{"compound": "α-gallium nitride", "system": "Ga-site Au, charge 0, spin 1, about Cs symmetry, nucleus: Ga with 4 N at 1.94 to 1.95 Å, 3.23 Å from the atom with the most spin", "method": "HSE", "remark": "the ground state is unsure; the isotropic part lacks core polarization", "principal ⁶⁹Ga hyperfine value (smallest in size) [MHz]": -22.8, "principal ⁶⁹Ga hyperfine value (middle in size) [MHz]": -25.8, "principal ⁶⁹Ga hyperfine value (largest in size) [MHz]": -26.2}
{"compound": "β-gallium oxide", "system": "complex of O-site F and Ga-site Be, charge +1, spin 1/2, on the Ga site with 4 O at a mean 1.84 Å and the O site with 3 Ga at a mean 1.91 Å, about C1 symmetry, nucleus: Ga with 4 O at 1.83 to 1.87 Å, 3.25 Å from the atom with the most spin", "method": "HSE", "remark": "the isotropic part lacks core polarization", "principal ⁶⁹Ga hyperfine value (smallest in size) [MHz]": -23.4, "principal ⁶⁹Ga hyperfine value (middle in size) [MHz]": -24.8, "principal ⁶⁹Ga hyperfine value (largest in size) [MHz]": -25.2}